bare TiC(100), reaction HfCp(NMe2)3 → C11H22HfN3* + H* (by C-H scission; HfCp(NMe2)3 = (cyclopentadienyl)tris(dimethylamido)hafnium), 1.21 nm² cell by r2SCAN+rVV10 (remark: not checked against measurements) → reaction energy (from the separated reactants to the adsorbed products) -1.21 eV
Cl-covered Cu(100) (θ = 0.5 ML, fourfold hollow, c(2×2)), reaction MoO2Cl2 → MoOCl2* + O*, simulation cell cross-section 1.01 nm² by rev-vdW-DF2//r2SCAN+rVV10 (remark: not checked against measurements) → reaction energy (from the separated reactants to the adsorbed products) 1.76 eV